First-principles data

At the PBEsol+DMFT level, Fe1 Mn1 Ni4 (space group Pmmm, orthorhombic) shows a maximum long-time d-shell magnetic moment in the paramagnetic phase of 2.835 Bohr magnetons and a largest instantaneous d-electron local moment of 3.189 Bohr magnetons.